First-principles data

[vdW-DF-cx] beta-GaSe (P63/mmc): magnetic moment per atom = 0.0 μB per atom
[r2SCAN+rVV10] Al3SbAs2 (Imm2), (010) facet: surface energy γ = 0.9 J m⁻²
[DFT (r2SCAN)] WRu3 (P63/mmc): cell volume per atom = 14 Å3/atom
[DFT (r2SCAN)] Sc-Os-Au-Ga compound Sc6Os6AuGa16 (Fm-3m): E_form = -0.5 eV atom⁻¹
[DFT (r2SCAN)] HfN2 (hafnium dinitride) (I4/mcm): magnetic moment per atom = 0.0 μB per atom
[DFT (r2SCAN)] Pt-Cu-Al compound Pt3CuAl (Cmcm), (010) facet: work function Φ = 5.5 eV
[DFT (r2SCAN)] CeBiHf10O24 (cerium bismuth hafnium oxide) (P1): magnetic moment per atom = 0.0 μB per atom
[DFT (r2SCAN)] W3CoB3 (tungsten cobalt boride) (Cmcm), (131) facet, nonmagnetic calculation: surface energy γ = 3.4 J m⁻²
[r2SCAN+rVV10] Nb2C (niobium subcarbide) (P-3m1), (01-12) facet: work function Φ = 3.7 eV
[DFT (r2SCAN)] CaHf4N6 (Cmcm), (130) surface (remark: on (130), C next to Hf, H to N): dissociative chemisorption energy of CH4 with fragments on neighbouring sites at the r²SCAN level = -0.46 eV
[hybrid DFT (HSE06)] YWN3 (yttrium tungsten nitride) (Pnma): magnetic moment per atom = 0.0 μB per atom
[DFT (r2SCAN)] Pt-Cu-Be compound PtCuBe2 (P4/mmm), (111) facet: work function Φ = 5.2 eV
[DFT (r2SCAN)] MnZnSb (manganese zinc antimonide) (P2_1/m): E_form = -0.1 eV atom⁻¹
[DFT (LDA)] Sc6Cu16Si7 (Fm-3m): modulus of rigidity = 81 GPa, Young's modulus = 206 GPa
[DFT-PBEsol] KBa7Sc4Nb4O24 (P-43m): mass density = 5.87 g/cm3, energy relative to competing phases = 16 meV atom⁻¹, N(EF) = 0.36 per eV per atom
[hybrid DFT (HSE06)] Sr2AlSi2O6N (P-421m): theoretical smallest valence-to-conduction band separation at the same k-point = 5.68 eV
[DFT (r2SCAN)] ZnBeS2 (zinc beryllium sulfide) (I-42d): K0 = 88 GPa
[r2SCAN+rVV10] LiPaO3 (lithium protactinium oxide) (R-3): cell volume per atom = 14 Å3/atom
[DFT (r2SCAN)] half-Heusler MgAuSn, (331) facet: surface energy γ = 0.9 J m⁻²
[hybrid DFT (HSE06)] K4ZnO3 (P-1): theoretical smallest valence-to-conduction band separation at the same k-point = 3.24 eV
[DFT (r2SCAN)] Sc3B4Sb (P-6m2): E_form = -0.8 eV atom⁻¹
[DFT (r2SCAN)] Mo8N5 (molybdenum nitride) (P-4m2) (remark: the magnetic order is undecided): magnetic moment per atom = 0.0 μB per atom
[r2SCAN+rVV10] HgGeSe (P2_1/m): mass density = 8.02 g/cm3, energy relative to competing phases = 70 meV atom⁻¹, E_coh per atom = 2.60 eV atom⁻¹, N(EF) = 0.09 per eV per atom
[DFT (r2SCAN)] CsGaSe2 (cesium gallium selenide) (C2/c), (110) facet: surface energy γ = 0.1 J m⁻²